Calculated properties

Within r2SCAN, a V3Ir contact to Si(100) is found to have an interface energy E_int of 1.11 J/m^2.
a ScPd2Ga contact to Ge(100) was studied in r2SCAN with HSE06 band edges (remark: this method failed its lab check), where its electron injection barrier equals 0.47 eV and its hole injection barrier equals 0.18 eV.
orthorhombic Ca3GeO(110) grown on hexagonal WSe2(0001) was studied in r2SCAN+rVV10 with HSE06 band edges, where its Ev(Ca3GeO) - Ev(WSe2) equals 1.29 eV and its Ec(Ca3GeO) - Ec(WSe2) equals 0.48 eV.
BiAlO3/YAl0.75Ga0.25O3 on BiAlO3(001) was studied in a dielectric-dependent hybrid + spin-orbit coupling (remark: this method failed a lab check: barrier for electrons), where its Ec(YAl0.75Ga0.25O3) - Ec(BiAlO3) equals 3.473 eV.
Within r2SCAN, largely disordered V3La on amorphous ZrO2 with 2 O/nm² between them (remark: a learned potential made the glass; this method failed its lab check) is found to have an effective work function (EWF) of 3.309 eV.
Within r2SCAN+rVV10, rhombohedral GeSb2Te4(0001) on orthorhombic SrV2O6(100) is found to have a work of separation of 0.19 J/m^2, a shortest distance across the interface of 2.85 Å and an interface dipole Δ of -1.70 eV.
Within r2SCAN+rVV10 with HSE06 band edges, trigonal CaMg2Sb2(0001) grown on tetragonal Pb2ZrTiO6(110) [perovskite (100)] is found to have an Ev(CaMg2Sb2) - Ev(Pb2ZrTiO6) of 2.92 eV.
Al0.6Si0.4O1.7 on a GaAs substrate was studied in r2SCAN (remark: a learned potential made the glass; this method failed its lab check), where its mass density of the insulator equals 2.423 g cm⁻³ and its insulator ε∞ equals 2.313.